| Formula | Space group | System | Functional | Remark | Result |
|---|---|---|---|---|---|
| an extra Rh atom in amorphous MgAl2O4 | - | charge +1, Fermi level at mid-gap, mean over cells' lowest sites | r²SCAN | not checked against measurements; a learned potential made the glass | solution energy (against bulk Rh) 3.02 eV; solution energy (against a free Rh atom) -2.39 eV |
| amorphous Y2O3 | - | one N2 molecule, at one cell's lowest site, centred 1.04 Å from the nearest atom of the undisturbed glass, closest contact N to Y 2.46 Å | r²SCAN+rVV10 | not checked against measurements; a learned potential made the glass; bonds of the glass change | solution energy (from the free gas, negative if bound) 0.27 eV; zero-point correction to the solution energy 0.07 eV |
| TiAlN2 | I41/amd | carbon trapped by the aluminum vacancy, C with 1 NN N, host N off-site, incl. E_f(V_Al), relative to diamond and pure Al | r²SCAN | not checked against measurements; a site further from the vacancy may bind it more | solution energy (without zero-point energy) 5.70 eV |
| rhodium silicide (RhSi) | Pnma | interstitial Mn atom | r²SCAN | not checked against measurements | solution energy (against bulk Mn) 2.64 eV |
| OsAl | Pm-3m | Ti-on-Al substitution | optB86b-vdW on r²SCAN geometries | not checked against measurements | solution energy (against bulk Ti and bulk Al) -0.93 eV |
| molybdenum mononitride (MoN) | Pnma | Ta-on-Mo substitution | r²SCAN | not checked against measurements; the perfect host can distort, which makes this less sure | solution energy (against bulk Ta and bulk Mo) -1.17 eV |
| dinickel silicide (Ni2Si) | Pnma | Mo-on-Si substitution | RPBE on r²SCAN geometries | not checked against measurements | solution energy (against bulk Mo and bulk Si) 2.69 eV |
| Ti5Si3 | P63/mcm | C trapped at a vacancy of Ti, the lowest of the inequivalent Ti sites, C next to 5 Ti, including the vacancy's formation, C taken from diamond, removed Ti referred to the pure element | PBEsol on rescaled r²SCAN geometries | not checked against measurements; a site further from the vacancy may bind it more | solution energy (without zero-point energy) 2.52 eV |